Simulation summary

Compound  Symmetry  Theory  Result
Ni2MnSnO6  R3  r2SCAN+U  local magnetic moment on Mn 2.68 μB
CsNpBr6  C2/c  r2SCAN+rVV10  local magnetic moment on Np 2.36 μB
Rb3Sr2US6  C2/m  r2SCAN+rVV10  local magnetic moment on U 1.21 μB
Mg14MnZn  P-6m2  DFT (r2SCAN)  local magnetic moment on Mn 4.28 μB
Cs2RbCr2Cl7  I4/mmm  r2SCAN+U+rVV10  local magnetic moment on Cr 3.55 μB
Tl3NpSe3  P21/m  r2SCAN+rVV10  local magnetic moment on Np 3.70 μB
AcAg2F6  C2/m  DFT (r2SCAN)  local magnetic moment on Ag 0.31 μB
Rb5PuO6  C2/m  DFT (r2SCAN)  local magnetic moment on Pu 1.21 μB
Cs4CaPu3O12  Im-3m  DFT (r2SCAN)  local magnetic moment on Pu 2.02 μB
K2CdUTe4  P2/m  r2SCAN+rVV10  local magnetic moment on U 2.23 μB
ScFeIn2  Cmcm  DFT (r2SCAN)  local magnetic moment on Sc -0.23 μB; local magnetic moment on Fe 2.63 μB
C2H20CuLi2N6O22P6  P-1  r2SCAN+rVV10  local magnetic moment on Cu 0.75 μB
Ni7Al  Fm-3m  DFT (r2SCAN)  local magnetic moment on Al -0.04 μB
WNi9Sb2  P4/mmm  DFT (r2SCAN)  local magnetic moment on W 0.14 μB
pyrochlore Eu2Ru2O7  -  DFT (r2SCAN)  local magnetic moment on Eu 6.07 μB
Sr4Ca  R-3m  DFT (r2SCAN)  local magnetic moment on Ca 0.05 μB
RbNpO2(CO3)  Pmn21  DFT (r2SCAN)  local magnetic moment on Np 1.56 μB
CrMn5Co2  I4/mmm  DFT (r2SCAN)  local magnetic moment on Cr -3.05 μB; local magnetic moment on Co 1.52 μB
NaSrNpBr6  P-31c  r2SCAN+rVV10  local magnetic moment on Np 3.76 μB
Nb2FeNi3  P63/mmc  DFT (r2SCAN)  local magnetic moment on Fe 2.88 μB; local magnetic moment on Ni 0.52 μB
Rb2Mg3PaF12  R-3m  DFT (r2SCAN)  local magnetic moment on Pa 0.83 μB
Ca2MnAlSe5  Cmc21  DFT (r2SCAN)  local magnetic moment on Mn 4.01 μB
Zr3Al2N  P4132  DFT (r2SCAN)  local magnetic moment on Zr 0.07 μB
Zr2CrCo3  R-3m  DFT (r2SCAN)  local magnetic moment on Zr -0.41 μB; local magnetic moment on Cr 2.24 μB; local magnetic moment on Co 1.42 μB